Calculated properties

At the HSE06 level, tetragonal Sc2TeS (P4/mmm, no. 123) (in the Sc2TeSe lattice) shows a DOS within ~0.2 eV of EF of 0.515 states/eV per atom and an average vF of 7.205 10⁵ m/s. At the rVV10 level, C22H25Br2NO2S2Ge (P-1) shows a density of 1.755 g cm⁻³, an avg. NN distance rNN of 1.220 Å, a unit-cell parameter a of 8.943 Å, a unit cell dimension b of 9.107 Å, a c of 15.74 Å and a ⟨dNN⟩ (Ge site, 4-fold coordination) of 1.969 Å. According to PBEsol, NaIn3 (Pm-3m) (remark: without LO-TO splitting) has an ω_max(Γ) of 176 cm-1. At the SCAN0 level, trigonal Mg6SSeTe4 (P3m1, no. 156) ([0001]–[11-20] shear strain: +2.25%) shows a computed E_gap of 3.63 eV. According to BLYP, hexagonal TiC (P63/mmc, no. 194) (external pressure of 2 GPa) has a DOS within ~0.2 eV of EF of 0.266 states/eV per atom and an average vF of 4.007 10⁵ m/s. According to AM05, trigonal Mg2SiS4 (P-3m1, no. 164) has an enthalpy of formation of -1.06 eV per atom. At the PBEsol level, ZrAl3-type Pd3In (I4/mmm, no. 139) (+1.5% [001] uniaxial strain) shows a strain energy of 0.697 meV atom⁻¹ and an applied uniaxial stress (σ > 0 for tension) of 1.029 GPa. At the PBEsol level, trigonal LaLuO3 (P3m1, no. 156) (-1.6% equibiaxial strain in (11-20)) (remark: doubtful) shows a hole effective mass (harmonic mean over directions) of 1.148 m₀. According to HSE06+D3, SeO2 (Pmc21) (-0.75% biaxial strain in the (100) plane) (remark: doubtful: two programs disagree under rev-vdW-DF2) has a d_min(O–first shell) of 1.618 Å. At the HSEsol level, tetragonal Au2InBi (P4/mmm, no. 123) (-0.75% [100] uniaxial strain) (remark: doubtful: the k-mesh, or the interpolation on it, may be too coarse) shows a DOS within ~0.2 eV of EF of 0.417 states/eV per atom, an average vF of 9.603 10⁵ m/s, a strain energy of -0.209 meV atom⁻¹ and an applied uniaxial stress (σ > 0 for tension) of 0.510 GPa. At the HSE06 level, monoclinic CsTaSb2O8 (C2/m, no. 12) shows an enthalpy of formation of -1.78 eV per atom. According to LDA, cubic Mn4N (Pm-3m, no. 221) has a DOS within ~0.2 eV of EF of 0.923 states/eV per atom, a DOS spin polarization near EF of 54.86 %, a maximum spin magnetic moment on a single atom of 2.618 Bohr magnetons, a MAE (positive for easy axis) of 0.000 meV atom⁻¹, a magnetocrystalline anisotropy energy per unit volume (positive values favor an easy axis) of 0.000 MJ/m³ and an orbital part of the moment on the most strongly magnetic element of 0.017 Bohr magnetons. Experimentally, it has an ordered moment of 3.85 μB (perovskite type, for Mn, Mn(e) site, antiparallel to Mn(f)). Experimentally, Mn4N (Pm-3m) has a magnetic anisotropy constant of 0.11 MJ/m³ (uniaxial, perpendicular easy axis, 10 nm epitaxial film on SrTiO3). According to r²SCAN, monoclinic Cu4PbSiS4Se2 (Cm, no. 8) (-2.4% equibiaxial strain in (001)) has a DOS within ~0.4 eV of EF of 0.318 states/eV per atom, a strain energy of 8.427 meV atom⁻¹ and an average in-plane normal stress (+ tensile, − compressive) of -2.798 GPa. At the PET-MAD-S 1.6+D3(BJ) (machine-learned potential) level, monoclinic ScAg2SbS4 (P2/m, no. 10) shows a bulk modulus B of 72 GPa. At the LDA (VWN) level, Ba2HfTaO6 (P4/mmm) shows a DOS within ~0.2 eV of EF of 0.224 states/eV per atom. According to r²SCAN, monoclinic Ge4SSeTe2 (C2/m, no. 12) has a ⟨dNN⟩ (Ge site, 6-fold coordination) of 2.872 Å.